{"formula": "an adatom of Cl on free-standing monolayer phosphorene", "xc": "r2SCAN+rVV10", "remark": "not checked against measurements", "formation energy when neutral (from Cl2 gas) [eV]": -0.35}
{"formula": "loss of one H atom from adsorbed NH3 to the Ir(111) surface, leaving NH2* and H*, at a fluorine precoverage of 7.8 atoms per nm²", "case": "1.03 nm² surface supercell", "xc": "rev-vdW-DF2", "N-H distance in the transition state (breaking bond) [Å]": 1.66, "magnitude of the transition state's imaginary frequency (rigid slab) [cm-1]": 974, "net Bader charge on the adsorbate in the transition state [e]": 0.13, "zero-point correction to the forward barrier [eV]": -0.26}
{"formula": "splitting of chemisorbed SiFI into adsorbed SiI and a fluorine adatom on Si-terminated WSi2(112) with the tetragonal structure", "xc": "harmonic transition-state theory on rev-vdW-DF2", "remark": "this method missed its lab check on barriers", "log10 of the forward rate constant in s⁻¹ (200 °C)": 5.3, "log10 of the forward rate constant in s⁻¹ (300 °C)": 6.6, "log10 of the forward rate constant in s⁻¹ (400 °C)": 7.5, "log10 of the backward rate constant in s⁻¹ (300 °C, per site at unit coverages)": 3.9}
{"formula": "ruthenium aluminide (RuAl)", "sg": "Pm-3m", "case": "step edge parallel to [1-11] between (110) terraces, unreconstructed, monatomic step, from vicinal (4 3 -1), terrace width 8.5 Å", "xc": "r2SCAN+rVV10 on rescaled PBEsol geometries", "remark": "this method missed its lab check; run without spin, though a magnetic state lies lower", "step formation energy per period [meV]": 866, "step formation energy per length [meV/Å]": 167.7}
{"formula": "β-Si3N4(0001) surface with 6.0 NH2/nm² and 6.0 NH/nm²", "case": "reaction N-H* + AlMe3 → N-AlMe2* + CH4 (first ligand exchange), surface cell area 1.50 nm²", "xc": "r2SCAN+rVV10", "length of the new Al-N bond in the product [Å]": 1.78}
{"formula": "two-atom system of uncharged Cr and Pt in free space", "case": "head-on approach along the lowest potential curve found, at the stated c.m. energy", "xc": "scalar-relativistic PBE0", "remark": "not checked against measurements", "distance of closest approach (at 300 eV) [Å]": 0.857, "distance of closest approach (at 1000 eV) [Å]": 0.643, "distance of closest approach (at 3000 eV) [Å]": 0.4631}
{"formula": "beta-gallium oxide", "case": "W_Ga, charge +2, spin 1/2, on the Ga site with 6 O at a mean 2.00 Å, about Cs symmetry, nucleus: O with 3 Ga at 1.91 to 2.12 Å and 1 W at 2.07 Å, 2.07 Å from the atom with the most spin, mean of 2 alike", "xc": "HSE06", "isotropic ¹⁷O hyperfine coupling a [MHz]": -0.44, "axial ¹⁷O hyperfine coupling b (A∥ = a + 2b) [MHz]": -3.82, "quadrupole coupling eQVzz/h of ¹⁷O [MHz]": -2.19, "field-gradient asymmetry η": 0.35, "net spin on the atom (in its Voronoi cell) [electrons]": 0.037, "net p spin on the atom (in its PAW sphere) [electrons]": 0.007}
{"formula": "gaseous imidazole", "case": "N atom (bonded to H and 2 C), isolated molecule", "xc": "PBEsol ΔSCF on r2SCAN+rVV10 geometries", "core-level N 1s binding energy (from the vacuum level, calibrated to one measured line) [eV]": 406.80, "core-level N 1s binding-energy shift (relative to N bonded to 3 H in gaseous NH3) [eV]": 1.28}
{"formula": "Co(0001) at a terrace loading of 1.2 Br/nm²", "case": "etch step *Co + *Br → CoBr(g) (the Co is an adatom, and takes Br from the terrace), surface unit cell of 0.84 nm²", "xc": "RPBE//r2SCAN+rVV10", "remark": "not checked against measurements; the open-shell product is less sure", "overall barrier (largest rise from any state to a later one, desorption included) [eV]": 2.89}
{"formula": "gaseous Ti(OMe)2(SMe)", "case": "name: (methanethiolato)dimethoxotitanium", "xc": "ωB97M-V//ωB97X-D3(BJ)", "remark": "not checked against measurements", "adiabatic ionization energy [eV]": 6.89}
{"formula": "methyl-terminated amorphous SiO2 with residual OH (2.8 Si-CH3 and 1.4 OH per nm²), a model of SiOCH", "case": "reaction O-H* + RuCpEt(CO)2 → O-RuEt(CO)2* + CpH (RuCpEt(CO)2 = dicarbonyl(cyclopentadienyl)(ethyl)ruthenium), 1.45 nm² surface unit cell", "xc": "r2SCAN+rVV10", "remark": "this method missed its lab check on barriers; one patch of a glass that a learned potential made; the slab may have a lower form", "activation barrier (from the adsorbed state) [eV]": 1.29, "transition-state energy (relative to the separated reactants) [eV]": 0.52}
{"formula": "m-hafnium oxide", "case": "La_Hf, charge +2, spin 3/2, about C1 symmetry, nucleus: O with 3 Hf at 2.13 to 2.28 Å and 1 O at 2.37 Å, with the most spin", "xc": "r2SCAN on HSE06 geometries", "remark": "a lower, rearranged state exists", "quadrupole coupling eQVzz/h of ¹⁷O [MHz]": -11.7, "net spin on the atom (in its Voronoi cell) [electrons]": 0.681}